Pd$_{3}$Te$_{4}$ (space group R$\bar{3}$m, no. 166) / LDA / density of states within about 0.2 eV of the Fermi level 0.420 states/eV per atom
Cs$_{3}$Li$_{2}$Br$_{5}$ (space group Imm2, no. 44), neutral lithium-site vacancy ($\mathrm{V_{Li}}$), 30-atom simulation cell / HISS / calculated widest gap near the Fermi level 3.485 eV / calculated gap between filled and empty levels 1.958 eV / net spin moment of the cell 1 μB / largest spin moment on one atom 0.415 μB